PET-MAD-S 1.6+D3(BJ) (machine-learned potential) gives a neutral V_In center (site 3 of 4) in trigonal In2TeSe (P3m1, No. 156) (32-atom cell, chemical potentials of the pure elements) a formation energy of 2.22 eV.